[LDA] wurtzite GaN co-doped with Mg (8.33% of cation sites) and Ge (8.33% of cation sites), zero stress, one Ga40Mg4Ge4N48 special quasirandom structure (SQS) (remark: not checked against measurements): thickness-extensional coupling factor squared, k_t² = 2.0 %